Computed values

| formula | symmetry | case | method | remark | result |
|---|---|---|---|---|---|
| TaZnIn2 | P4/mmm | - | hybrid DFT (HSE06) | doubtful: it includes the strain energy of another functional's geometry | enthalpy of formation 0.21 eV/atom |
| Hg3Pt2Y3 | P-62m | - | WC | - | electronic density of states near the Fermi level (within about 0.2 eV) 0.629 states/eV per atom |
| Co7Cu | Fm-3m | lattice fixed to that of Pd7Cu | LDA (VWN) | - | calculated energy band gap 0.00 eV |
| CoO6WY2 | R-3 | - | WC | doubtful: it includes the strain energy of another functional's geometry | enthalpy of formation -2.55 eV/atom |